DFT results

Crystal & Space group & Theory & Volume [Å³/atom] \\
\hline
Al1 La1 Pd1 Zn2 & Imm2 & DFT-LDA & 18.5 \\